First-principles data

N vacancy with added F near the interface of Si3N4 on the polar faces of GaN, 1.5 Å into amorphous Si3N4 from interface 1 (Ga face, (0001), of GaN) by HISS (remark: one site in one model; the defect moves or rebonds away from this site; not checked against measurements) -> ΔE(passivation) with F2 molecules as the source or sink of atoms, for ε_F at midgap in GaN (negative values exothermic) -4.31 eV, reaction energy for defect + HF → passivated defect + 1/2 H2 (negative if exothermic), Fermi level at midgap of GaN -1.27 eV
near-interface V_O–F complex for Hf0.5Zr0.5O2/SiO2 on Si(001), 0.1 Å into the amorphous SiO2 from interface 2, the first interface of SiO2 with Hf0.5Zr0.5O2 by DFT (r2SCAN) (remark: one site in one model; not checked against measurements) -> energy of passivation with F2 molecules as the source or sink of atoms (E_F midway between the Si VBM and CBM, negative if exothermic) -5.99 eV, reaction energy for passivation by HF with release of 1/2 H2 (E_F at Si mid-gap, negative = exothermic) -3.17 eV
oxygen vacancy with 2 incorporated fluorine atoms near the interface of amorphous HfO2 on amorphous InGaZnO4, 2.0 Å from interface 2 on the amorphous InGaZnO4 side by HISS (remark: one site in one model; a nearby site is lower; a lower state of another sort isn't counted; a lower structure may be missing; the defect moves or rebonds away from this site; not checked against measurements) -> DFT reaction energy of passivation against F2 molecules, E_F at mid-gap in amorphous InGaZnO4 (negative values exothermic) -5.45 eV, reaction energy of defect + 2 HF → passivated defect + H2 (negative if exothermic), Fermi level at mid-gap of amorphous InGaZnO4 0.63 eV
O vacancy with added 2 F near the interface of SiO2 on Si0.75Ge0.25(001) strained to Si, 5.6 Å from interface 1 on the amorphous SiO2 side by HISS (remark: one site in one model; its depth differs with its charge; not checked against measurements) -> ΔE(passivation) with F2 molecules as the source or sink of atoms, for ε_F at midgap in Si0.75Ge0.25 (negative values exothermic) -10.31 eV, passivation reaction energy (negative if exothermic) from 2 HF, releasing H2 (Fermi level at mid-gap of Si0.75Ge0.25) -4.23 eV
defect complex of an oxygen vacancy and an added fluorine atom near the a-La2O3/a-SiO2 heterointerface, 6.1 Å from interface 1 on the amorphous La2O3 side by hybrid DFT (HSE06) (remark: one site in one model; a nearby site is lower; a lower state of another sort isn't counted; a lower structure may be missing; includes a wider rearrangement of the stack; not checked against measurements) -> DFT reaction energy of passivation against F2 molecules, E_F at mid-gap in amorphous La2O3 (negative values exothermic) -5.27 eV, passivation energy relative to HF less 1/2 H2, E_F at midgap of amorphous La2O3 (negative if exothermic) -2.36 eV
V_O+F near the SiO2/4H-SiC polar-face interfaces, depth 5.0 Å from interface 1 into amorphous SiO2, 4H-SiC Si face (0001) by HISS (remark: one site in one model; not checked against measurements) -> passivation reaction energy referenced to F2 molecules, with the Fermi level at midgap of 4H-SiC (negative = exothermic) -5.01 eV, HF-based passivation reaction energy with 1/2 H2 by-product (negative if exothermic), Fermi energy at mid-gap of 4H-SiC -1.97 eV
defect complex V_O + 2 F near the heterointerface of a monoclinic HfO2(001) film on amorphous SiO2, 0.7 Å from interface 1 in m-HfO2 by HISS (remark: one site in one model; not checked against measurements) -> passivation reaction energy (negative if exothermic) exchanging atoms with F2 molecules (Fermi level at mid-gap of monoclinic HfO2) -7.94 eV, passivation reaction energy (negative if exothermic) from 2 HF, releasing H2 (Fermi level at mid-gap of monoclinic HfO2) -1.86 eV